Computed values

formula & symmetry & method & result \\
\hline
Ba$_3$ZnFe$_2$O$_9$ & P$\bar{3}$m1 & r2SCAN+U & avg. Bader charge (Ba) 1.59 e; avg. Bader charge (Zn) 1.43 e; avg. Bader charge (Fe) 1.93 e; avg. Bader charge (O) -1.12 e \\
C$_{26}$H$_{36}$CoN$_2$O$_{14}$ & P$\bar{1}$ & r2SCAN+rVV10 & avg. Bader charge (N) -1.33 e; avg. Bader charge (H) 0.32 e; avg. Bader charge (Co) 1.45 e; avg. Bader charge (C) 0.27 e; avg. Bader charge (O) -1.26 e \\
tin(IV) selenide & I$\bar{4}$2d & r2SCAN+rVV10 & avg. Bader charge (Sn) 1.26 e; avg. Bader charge (Se) -0.63 e \\
Sr₂NiPtN & P4/mmm & r²SCAN & avg. Bader charge (Sr) 1.39 e; avg. Bader charge (Ni) 0.13 e; avg. Bader charge (Pt) -1.46 e; avg. Bader charge (N) -1.46 e \\
Ca$_3$Zn$_3$Al$_8$ & Immm & r²SCAN & avg. Bader charge (Ca) 1.30 e; avg. Bader charge (Zn) -0.84 e; avg. Bader charge (Al) -0.17 e \\
manganese gallate & Fd$\bar{3}$m & r2SCAN+U & avg. Bader charge (Mn) 1.49 e; avg. Bader charge (Ga) 1.98 e; avg. Bader charge (O) -1.36 e \\
Sr$_2$FeGeN & P2$_1$/m & r²SCAN & avg. Bader charge (Sr) 1.42 e; avg. Bader charge (Fe) 0.22 e; avg. Bader charge (Ge) -1.40 e; avg. Bader charge (N) -1.65 e \\
V$_2$Pd$_2$C & R$\bar{3}$m & r²SCAN & avg. Bader charge (V) 1.30 e; avg. Bader charge (Pd) -0.42 e; avg. Bader charge (C) -1.76 e \\
SrRh4Sn2 & P42/mnm & r²SCAN & avg. Bader charge (Sr) 1.36 e; avg. Bader charge (Rh) -0.49 e; avg. Bader charge (Sn) 0.29 e \\
K2Pb(BO3)2 & R-3m & r²SCAN & avg. Bader charge (K) 0.86 e; avg. Bader charge (Pb) 2.32 e; avg. Bader charge (B) 2.41 e; avg. Bader charge (O) -1.48 e \\
Ta$_4$CuGe & I422 & r²SCAN & avg. Bader charge (Ta) 0.64 e; avg. Bader charge (Cu) -1.19 e; avg. Bader charge (Ge) -1.38 e \\
Na4Ce3NpS8 & R-3m & r²SCAN & avg. Bader charge (Na) 0.87 e; avg. Bader charge (Ce) 1.87 e; avg. Bader charge (Np) 1.90 e; avg. Bader charge (S) -1.37 e \\
ErRhSi & Pnma & r²SCAN & avg. Bader charge (Er) 1.59 e; avg. Bader charge (Rh) -1.26 e; avg. Bader charge (Si) -0.33 e \\
calcium magnesium silicide & P4/nmm & r²SCAN & avg. Bader charge (Ca) 1.37 e; avg. Bader charge (Mg) 1.51 e; avg. Bader charge (Si) -2.87 e \\
Hf$_3$Ru$_4$Sb & R$\bar{3}$m & r²SCAN & avg. Bader charge (Hf) 1.62 e; avg. Bader charge (Ru) -1.21 e; avg. Bader charge (Sb) -0.02 e \\
HfPd$_5$Pt$_6$ & P2/m & r²SCAN & avg. Bader charge (Hf) 1.98 e; avg. Bader charge (Pd) 0.02 e; avg. Bader charge (Pt) -0.35 e \\